Simulation summary

[r2SCAN meta-GGA] Hf2TaSe6, neutral Hf vacancy in a sheet, 27-atom cell, from the pure elements: formation energy E_f = 5.3 eV
[r2SCAN+D3(BJ)-ATM] Mg1 Te3 Zn2 (No. 36), Vac_Te⁰ (site 3 of 3), 24-atom cell, μ_i = μ_i(pure element): formation energy E_f = 3.6 eV
[DFT-LDA] La1 Mg1 Ni4 (No. 216), Vac_Mg⁰, 24-atom cell, μ_i = μ_i(pure element) (remark: doubtful: it includes the strain energy of another functional's geometry): formation energy E_f = 0.9 eV
[r2SCAN meta-GGA] Eu2 S4 Si1 (No. 11), Si_S⁰ (site 1 of 3), 28-atom cell, μ_i = μ_i(pure element): formation energy E_f = 4.0 eV